Compound & Case & Theory & Remark & Result \\
\hline
amorphous HfO₂ surface bearing 6.7 OH groups per nm² & reaction O-H* + HfCl4 → O-HfCl3* + HCl at a full inhibitor layer of dichlorodimethylsilane (bound by SiMe2Cl2 + H* → SiC2H6Cl* + HCl; 3.3 per nm²), less one molecule per cell,, supercell area of 1.19 nm² & ωB97M-V//r2SCAN+rVV10 & not checked against measurements; one patch of a glass that a learned potential made & TS energy relative to separated reactants -0.14 eV; reaction barrier from the adsorbed state 1.27 eV; transition-state energy difference between the inhibited and uninhibited surfaces (inhibited − uninhibited, each at its best site) 1.47 eV; reaction energy to the adsorbed products, relative to the separated reactants -0.42 eV; net reaction energy with reactants and products at infinite separation -0.37 eV \\
Si(100)-(2×1), with one H on each dimer atom, carrying the product of Si-H* + Ru(tmm)(CO)3 → Si-Ru(CO)3(tmm·H)* & H2 adsorbed, 1.18 nm² cell & r2SCAN+rVV10 & the precursor's own reaction is doubtful & shortest adsorbate–surface H–C distance (H of the adsorbate, C of the surface) 3.09 angstrom \\
hydroxylated m-ZrO₂(1̄11) with 4.5 bridging OH/nm² & reaction [C4H10O3P]H* + Hf(NMe2)4 → [C4H10O3P]Hf(NMe2)3* + HNMe2 (Hf(NMe2)4 = tetrakis(dimethylamido)hafnium) at a full inhibitor layer of butylphosphonic acid (bound by BuPO3H2 + OH* → PC4H10O3* + H2O; 4.5 per nm²), less one molecule per cell,, A = 1.33 nm², P = 10 Pa & transition-state theory on rev-vdW-DF2//r2SCAN+rVV10 & not checked against measurements; a chelated product may be lower; the reference layer relaxed to a lower form; with estimated vibrations & base-10 logarithm of the product desorption rate constant in s⁻¹ at 250 °C 8.7 \\
bare Ru(0001) & reaction Rh(acac)3 → Rh(acac)2* + acac* (Rh(acac)3 = tris(acetylacetonato)rhodium) at a full inhibitor layer of aniline (bound by aniline → C6H6N* + ½ H2; 1.9 per nm²), 1.57 nm² cell, gas at 10 Pa & transition-state theory on optB88-vdW//r2SCAN+rVV10 & not checked against measurements; with estimated vibrations & log10 k_fwd (k_fwd in s⁻¹, adsorbed reactant) at 250 °C -10.7 \\
clean (100)-oriented TiN surface & (ethylcyclopentadienyl)(pyrrolyl)ruthenium adsorbed on a full inhibitor layer of butanethiol (bound by BuSH → C4H9S* + ½ H2; 5.6 per nm²), A = 1.78 nm², P = 10 Pa & transition-state theory on optB88-vdW//r2SCAN+rVV10 & not checked against measurements; its electronic state is in doubt; the reference layer relaxed to a lower form; with estimated vibrations & log10(equilibrium coverage) of the molecularly adsorbed species at 250 °C, as a fraction of sites and with reactions neglected -9.1 \\
bare tungsten(110) & reaction SiH3(NSi2H6) → SiH3* + NSi2H6* at a full inhibitor layer of butanethiol (bound by BuSH → C4H9S* + ½ H2; 6.1 per nm²), less one molecule per cell,, supercell area of 1.48 nm² & optB88-vdW//r2SCAN+rVV10 & not checked against measurements; other bonds change too; the inhibitors move aside, over an unknown barrier; the reference layer relaxed to a lower form & reaction energy to the adsorbed products, relative to the separated reactants -1.53 eV \\
bare copper(111) & reaction Ru(EtCp)2 → C14H17Ru* + H* (by C-H scission; Ru(EtCp)2 = bis(ethylcyclopentadienyl)ruthenium) at a full inhibitor layer of 1-hexene (bound by BuCHCH2 → C6H11* + ½ H2; 2.7 per nm²), less one molecule per cell,, supercell area of 1.48 nm² & rev-vdW-DF2//r2SCAN+rVV10 & not checked against measurements; an unconfirmed saddle & TS energy relative to separated reactants 0.36 eV; reaction barrier from the adsorbed state 1.40 eV; transition-state energy difference between the inhibited and uninhibited surfaces (inhibited − uninhibited, each at its best site) 0.02 eV \\
disordered RuO2 layer on Ru(0001), with 3.8 OH per nm² (a model of ruthenium's native oxide) & reaction [C2H3O2]* + Ru(EtCp)2 → EtCp* + [C2H3O2]Ru(EtCp)* (Ru(EtCp)2 = bis(ethylcyclopentadienyl)ruthenium) at a full inhibitor layer of acetic acid (bound by AcOH + OH* → C2H3O2* + H2O; 3.8 per nm²), less one molecule per cell,, 1.57 nm² cell, gas at 10 Pa & transition-state theory on rev-vdW-DF2//r2SCAN+rVV10 & not checked against measurements; from a constrained structure, not a true saddle; its electronic state is in doubt; one patch of a glass that a learned potential made; the reference layer relaxed to a lower form; with estimated vibrations & log10 k_fwd (k_fwd in s⁻¹, adsorbed reactant) at 250 °C -10.7 \\
amorphous MoO3 with 4.1 OH per nm² (a model of molybdenum's native oxide) & MoCl5 adsorbed on a full inhibitor layer of pyridine (bound by pyridine → C5H4N* + H*; 2.0 per nm²), 1.46 nm² cell & r2SCAN+rVV10 & not checked against measurements; includes a rearrangement of the surface; its electronic state is in doubt; one patch of a glass that a learned potential made & molecular adsorption energy, E(surface + molecule) − E(surface) − E(molecule) -2.05 eV \\
bare iridium(111) & inhibitor layer of butanethiol (bound by BuSH → C4H9S* + ½ H2), supercell area of 1.59 nm² & optB88-vdW//r2SCAN+rVV10 & r2SCAN+rVV10 missed its lab check on layers' densities and losses & saturation coverage θ_sat (filled until no sites remain or further molecules gain over 1.9 eV less than the first) 6.3 molecules per nm² \\
Cl-terminated α-cristobalite SiO₂(101) (4.9 Cl/nm²) & reaction Cl* + Hf(MeCp)2Me(OMe) → Me* + Hf(MeCp)2Cl(OMe) (Hf(MeCp)2Me(OMe) = methoxo(methyl)bis(methylcyclopentadienyl)hafnium), A = 1.63 nm², P = 10 Pa & transition-state theory on optB88-vdW//r2SCAN+rVV10 & r2SCAN+rVV10 missed its lab check on sticking probabilities; a higher saddle may lie on the way; with estimated vibrations & log10 k_fwd (k_fwd in s⁻¹, adsorbed reactant) at 250 °C -1.6 \\
amorphous TiO₂ carrying chemisorbed O-MoO₂(acac)* (from MoO₂(acac)2 + O-H*, Hacac eliminated), 4.1 OH per nm² & H2 adsorbed, supercell area of 1.46 nm² & HSE06-D3(BJ)//r2SCAN+rVV10 & not checked against measurements; one patch of a glass that a learned potential made; the precursor's own reaction is doubtful & molecular adsorption energy, E(surface + molecule) − E(surface) − E(molecule) -0.15 eV \\
a-Ta₂O₅ at 4.7 OH nm⁻² with surface-bound O-Ru(EtCp)* from the Ru(EtCp)(pyrrolyl) + O-H* ligand-exchange step with pyrrole elimination & reaction Ru(EtCp)* + H2 → RuH* + EtCpH, A = 1.27 nm², P = 10 Pa & transition-state theory on rev-vdW-DF2//r2SCAN+rVV10 & not checked against measurements; a lower path may exist; one patch of a glass that a learned potential made; the product can fall back, so it assumes a further step that takes 1 s; the slab has a lower form & log10 of the net turnover frequency in s⁻¹ at 150 °C, neglecting competing reactions -11.8; log10 of the net turnover frequency in s⁻¹ at 250 °C, neglecting competing reactions -11.1; log10 of the net turnover frequency in s⁻¹ at 350 °C, neglecting competing reactions -8.2; log10 of the net turnover frequency in s⁻¹ at 450 °C, neglecting competing reactions -6.0 \\
bare Mo(110) & reaction HfCp2Me2 → Hf(C5H5)2Me* + Me* (HfCp2Me2 = bis(cyclopentadienyl)dimethylhafnium), 1.12 nm² cell, gas at 10 Pa & transition-state theory on rev-vdW-DF2//r2SCAN+rVV10 & this method missed its lab check on sticking probabilities; a higher saddle may lie on the way; a lower path may exist; other bonds change too; the adsorbed molecule has a nearly broken bond; the product can fall back, so it assumes a further step that takes 1 s & log10 of the net turnover frequency in s⁻¹ at 150 °C, neglecting competing reactions 2.4; log10 of the net turnover frequency in s⁻¹ at 250 °C, neglecting competing reactions 1.9; log10 of the net turnover frequency in s⁻¹ at 350 °C, neglecting competing reactions 1.3; log10 of the net turnover frequency in s⁻¹ at 450 °C, neglecting competing reactions -0.6 \\
amorphous Si₃N₄, surface groups: 4.3 NH₂/nm² + 4.3 NH/nm² & reaction N-H* + Ru(EtCp)2 → N-Ru(EtCp)* + EtCpH (Ru(EtCp)2 = bis(ethylcyclopentadienyl)ruthenium) at a full inhibitor layer of 1,2-ethanedithiol (bound by ethanedithiol + NH2* → C2H5S2* + NH3; 3.4 per nm²), supercell area of 1.16 nm² & HSE06-D3(BJ)//r2SCAN+rVV10 & not checked against measurements; an unconfirmed saddle; crowded by its periodic images; its edge-sharing tetrahedra may be unusually reactive; one patch of a glass that a learned potential made; the reference layer relaxed to a lower form; the slab has a lower form & reaction barrier from the adsorbed state 3.73 eV \\
wurtzite-structure (B4) CoO(0001) with 5.7 bridging OH per nm², standing in for the native oxide of cobalt & tricarbonyl(trimethylenemethane)ruthenium adsorbed on a full inhibitor layer of 3-hexyne (bound by hexyne + H* → C6H11*; 2.8 per nm²), A = 1.40 nm², P = 10 Pa & transition-state theory on optB88-vdW//r2SCAN+rVV10 & not checked against measurements; this method nearly closes the oxide's gap; with estimated vibrations & log10(equilibrium coverage) of the molecularly adsorbed species at 250 °C, as a fraction of sites and with reactions neglected -9.5 \\